First-principles data

compound & system & functional & remark & result \\
\hline
a-SiO$_{2}$/a-InGaZnO$_{4}$ stack & Si atom (bonded to 1 F at 1.57 Å and 3 O at 1.60 to 1.61 Å; bonded to the added F; 5.6 Å into the amorphous SiO2 from the other interface) at an O vacancy with added F (charge +1; 5.7 Å into the amorphous SiO2 from the interface) in a stack & HSE06 ΔSCF & atoms' shifts narrowly missed their lab check; one small model of the interface; the frozen core made Si's shifts 12% too large in test molecules & Si 2p core-level shift with respect to the mean binding energy in the interior of a-SiO$_{2}$ without the defect 0.39 eV \\
amorphous indium gallium zinc oxide with an atomic ratio of In:Ga:Zn = 3:2:1 & Zn atom (neighbours O at 1.98, 1.99, 2.01 and 2.01 Å; nearest metal Ga at 3.29 Å; 2.78 Å from the defect) at interstitial H (charge +1; as a hydroxyl; nearest metals Ga at 2.5 Å, In at 2.7 Å, Zn at 2.8 Å, Ga at 3.1 Å and In at 3.1 Å) & r²SCAN ΔSCF & not checked against measurements; a learned potential made the glass; includes a lasting rearrangement of the glass; without the cell's charged background, about 0.2 eV higher per unit of positive charge & core-electron binding energy shift ΔCEBE of Zn 2p from the Zn mean in the defect-free film 0.29 eV \\
single Nb_Ni substitutional defect in the first atomic layer of ferromagnetic Ni(111) & - & BEEF-vdW on rescaled rev-vdW-DF2 geometries & the same calculation in rev-vdW-DF2 missed its lab check on pure metals & ΔE for host + Nb(s) → host with Nb replacing one Ni + Ni(s, ferromagnetic) -0.44 eV; energy of segregation from the corresponding site 4.0 Å deep to this site (negative if favorable) 0.21 eV \\
the reaction Rh(EtCp)(chd)* → Rh(cyclo[C(CHCH3)CHCHCHCH])(chd)* + H* on Rh(111) precovered with 7.6 O per nm² & 1.57 nm² cell, chd: 1,3-cyclohexadiene & RPBE//rev-vdW-DF2 & the layer has a lower arrangement that the search missed; the barrier may be too high, as the path starts above the reactants' lowest state; counts from the reactant's rearranged layer; the top may be too high, as its layer is in a higher form than the reactant's; the search may have missed a lower arrangement of the layer; it binds differently on the clean surface & ΔE$_{a}$,app (covered − clean), with gas-phase reference states 0.97 eV \\